According to r2SCAN+rVV10, La4CBi2 (I4/mmm) has a free-carrier plasma energy without interband screening of 2.85 eV, a minimum Drude plasma frequency over polarization directions of 2.63 eV, a lowest bulk plasmon energy of 11.07 eV, a fraction of incident sunlight absorbed by an opaque specimen of 59 %, a visible light transmittance of a 10 nm film of 36 % and a hyperbolic window width of 0.00 eV.

At the r2SCAN+U+rVV10 level, (NH$_{4}$)$_{3}$KCu$_{2}$Cl$_{8}$·4H$_{2}$O (P$\bar{4}$, No. 81) shows a mean net atomic charge of K from Bader analysis of 0.87 e, a mean net atomic charge of Cu from Bader analysis of 1.18 e, a mean net atomic charge of O from Bader analysis of -1.23 e, a mean net atomic charge of N from Bader analysis of -1.15 e, a mean net atomic charge of H from Bader analysis of 0.54 e and a mean net atomic charge of Cl from Bader analysis of -0.71 e.

At the r2SCAN meta-GGA level, Sc$_{4}$Ru$_{2}$PtSn (R$\bar{3}$m, No. 166) shows a free-carrier plasma energy without interband screening of 3.55 eV, a minimum Drude plasma frequency over polarization directions of 3.48 eV, a lowest bulk plasmon energy of 13.43 eV, a fraction of incident sunlight absorbed by an opaque specimen of 42 %, a visible light transmittance of a 10 nm film of 38 % and a hyperbolic window width of 0.00 eV.

At the r2SCAN meta-GGA level, Na$_{3}$Cd$_{2}$AuO$_{6}$ (C2/m, No. 12) shows an E(VB) − E(VB−1) of 0.14 eV.

According to r2SCAN meta-GGA, Ba12Ga7O (R-3) has a number of electrons per f.u. not assigned to any atom of 0.77.

At the r2SCAN meta-GGA level, CaMnOSe (Pca21) shows a net magnetization of 0.0 Bohr magnetons per atom.

At the r2SCAN meta-GGA level, Sc$_{5}$O$_{5}$N (C2/m, No. 12) shows an atomic volume of 12 Å³/atom.

According to r2SCAN+rVV10, Rb$_{2}$ZnSiTe$_{4}$ (I$\bar{4}$2m, No. 121) has an in-plane (ab) electron effective mass of 0.37 m_0 and a c-axis electron effective mass of 0.39 m_0.